We ran r2SCAN+rVV10 on monoclinic K2Be2TeS4 (C2/m) (remark: without LO-TO splitting) and found that its highest-frequency Γ mode without LO–TO splitting is 609 cm⁻¹.
When orthorhombic Cd3SnSe5 (C222) is calculated with r2SCAN+rVV10, averaged at 300 K, the mean hole effective mass m_h* is 1.06 mₑ.